Task: estimate the a fit to the RPA's screening (on r2SCAN's bands) result for Pb$_2$MgTeO$_6$ [Fm$\bar{3}$m].
Answer: range-separation parameter μ 1.39 Å⁻¹

Task: estimate the a fit to the RPA's screening (on r2SCAN's bands) result for CaAlSiO4F [C2/c].
Answer: range-separation parameter μ 1.47 Å⁻¹

Task: estimate the a fit to the RPA's screening (on r2SCAN's bands) result for trifluorobromomethane [Cmc2$_1$].
Answer: range-separation parameter μ 1.32 Å⁻¹

Q: What does a fit to the RPA's screening (on r2SCAN's bands) give for ilmenite sodium bismuthate(V)?
A: The range-separation parameter μ is 1.27 Å⁻¹.

Q: What does a fit to the RPA's screening (on r2SCAN's bands) give for K2Sn2O3 [I213]?
A: The range-separation parameter μ is 1.19 Å⁻¹.

Task: estimate the a fit to the RPA's screening (on r2SCAN's bands) result for Tl$_3$Sb$_2$Cl$_9$ [Pnma].
Answer: range-separation parameter μ 1.18 Å⁻¹

Q: What does a fit to the RPA's screening (on r2SCAN's bands) give for SrCuScS$_3$ [Cmcm]?
A: The range-separation parameter μ is 1.31 Å⁻¹.

Q: What does a fit to the RPA's screening (on r2SCAN's bands) give for SrTeO4 [Pbcn]?
A: The range-separation parameter μ is 1.38 Å⁻¹.